Ag3InAl2Se6(1 0 5) surface (I-4), Ag-terminated, with Se and Ag beneath, from the bulk band edges by r²SCAN+rVV10 -> electron affinity (EA) 4.56 eV
BaSr3Ti4O12 (P4/mmm), vacant oxygen site (Va_O), Wyckoff position 2h (0.5, 0.5, 0.25), at the chemical potential limit most favourable to the defect by r²SCAN with HSE06 band edges (remark: further charges may be stable; By its imaginary polar vibration the perfect crystal would distort at 0 K, and these numbers are for the undistorted form) -> ΔEf(q = +2) with the Fermi energy at the VBM -6.59 eV, ΔEf(q = +1) with the Fermi energy at the VBM -3.31 eV, ΔEf(q = 0) with the Fermi energy at the VBM -0.02 eV
KLYF (P21/c), zirconium atom occupying an yttrium lattice site (Zr_Y) by r²SCAN with HSE06 band edges -> no. of unpaired e⁻ (charge +1) 0.00, no. of unpaired e⁻ (charge 0) 1, no. of unpaired e⁻ (charge -1) 0.00
TbRu2Ge2(1 0 3) surface (I4/mmm), Ru-terminated, with Ge beneath by r2SCAN -> γ_surf 1.53 J/m^2
MnPtSe4 (P2/m) by HSE06 -> theoretical monolayer band gap 0.85 eV
chalcopyrite cadmium germanium arsenide(1 1 0) surface, As-terminated, with CdGe beneath by r²SCAN+rVV10 -> mean tensile surface stress (τ11 + τ22)/2 0.9 N/m
C40 tungsten disilicide(10-11) surface, terminated by 2 Si, with Si beneath, from the bulk band edges by r2SCAN -> VBM depth below vacuum 4.58 eV
Pd2Si (Pnma), (001) surface, ending in Pd over Si by r2SCAN -> γ_surf 1.46 J/m^2
Gd2Tl(0001) surface (P63/mmc), Gd-terminated, with GdTl beneath by r2SCAN -> WF 2.45 eV
SnNb(PO4)3 (R3c), (11-20) surface, ending in 4 O over P and 2 P by r2SCAN -> γ_surf 1.37 J/m^2
Y4HfN5(1 1 0) surface (I4), Y-terminated, with N beneath by r2SCAN -> outward displacement of the outermost Y atoms relative to the slab centre -0.11 Å
Fe4Ge (I4/m), neutral vacant germanium site (Va_Ge), Ge-rich limit by r2SCAN (remark: ends as Fe on Ge's site beside a vacancy of Fe) -> E_form 1.46 eV
YCu4Au(1 1 0) surface (F-43m), terminated by a half layer of Cu, with YCu2Au beneath by r2SCAN -> outward displacement of the outermost Cu atoms relative to the slab centre -0.17 Å
Ba2GeAs2 (P21/c), nitrogen atom occupying an arsenic lattice site (N_As), Wyckoff site 4e at 0.24, 0.6, 0.66, growth conditions giving the lowest defect formation energy by r²SCAN+rVV10 with HSE06 band edges -> midgap formation energy 1.52 eV
Y4Zr3O12 (P-1), (001) surface, ending in 2 O over Zr, from the bulk band edges by HSE06 -> VBM depth below vacuum 7.71 eV
MgGa2SiN4 (I-42m), vacant nitrogen site (Va_N) by r²SCAN with HSE06 band edges -> (3+/2+) defect level above the top of the valence band 0.59 eV, (3+/2+) defect level below the bottom of the conduction band 3.61 eV, (2+/+) defect level above the top of the valence band 0.77 eV, (2+/+) defect level below the bottom of the conduction band 3.42 eV, (+/0) defect level above the top of the valence band 3.25 eV, (+/0) defect level below the bottom of the conduction band 0.94 eV